DFT-LDA run on ScIn3Ti2Zn2N2 [Fmmm] (remark: doubtful: it includes the strain energy of another functional's geometry) finished: energy of formation = -0.37 eV per atom
DFT (PBEsol) run on Ti3GaN (titanium gallium nitride) [P4/mbm] finished: energy of formation = -1.11 eV per atom